| Compound | Space group | System | Method | Vacuum work function [eV] |
|---|---|---|---|---|
| Fe₅Co₂ | R3̄m, #166 | (112̄0) face | r2SCAN | 4.90 |
| SnTa2Se4 | Imm2 | (010) surface | r2SCAN | 3.59 |